## GdOAt (P4/nmm)
r²SCAN+rVV10 results
mean net atomic charge of Gd from Bader analysis: 2.05 e
mean net atomic charge of O from Bader analysis: -1.37 e
mean net atomic charge of At from Bader analysis: -0.67 e

## CsMoO6I (Pna21)
r²SCAN+SOC results
magnitude of the valence-band spin splitting: 5 meV
k-linear spin-splitting coefficient of the valence band: 0.08 eV Å
SOC-induced conduction-band spin splitting: 0.00 meV

## Ca2PtZn3Ga4 (P-4m2)
r2SCAN meta-GGA results
electronic density of states N(EF) with SO coupling: 0.39 per eV per atom

## CrV4Si3 (I4/mcm)
r2SCAN meta-GGA results
occupation n_3d per V atom: 4.1
mean energy of the filled vanadium 3d states measured from the Fermi level: -1.92 eV
occupation n_3d per Cr atom: 5.2
mean energy of the filled chromium 3d states measured from the Fermi level: -2.36 eV
occupation n_3p per Si atom: 3.0
mean energy of the filled silicon 3p states measured from the Fermi level: -3.89 eV

## Fe2Pt8In (C2/m)
r2SCAN meta-GGA results
resistivity × MFP, worst axis: 20.5 ×10⁻¹⁶ Ω m²
spin polarization P of the electric current: 41 %

## NbNaF5 (C2/c)
r2SCAN meta-GGA results
electron density-of-states effective mass: 8.6 m₀
effective density of states at the conduction band edge at 300 K: 6.4e+20 cm^-3
E(next same-spin CB) − E(lowest CB): 0.28 eV
E_CBM(opposite spin) − E_CBM: 0.48 eV
hole effective mass: 18 m₀
hole DOS effective mass: 21 m₀

## CaNaBr3 (R-3)
r²SCAN+rVV10 results
elastic stiffness constant C15: -0.1 GPa

## InPt4Sm (F-43m)
r2SCAN meta-GGA results
small-sphere absorption in water over the 400–700 nm range: 13 μm²/μm³
small-sphere absorption in water over the 700–1350 nm range: 4.6 μm²/μm³